According to r2SCAN meta-GGA, ScAlB2N4 (Pm) (remark: doubtful: the cell and its end members may not have kept one structure) has a mixing enthalpy with respect to Pmc21 AlBN2 and Pmc21 ScBN2 of 67.69 meV/atom.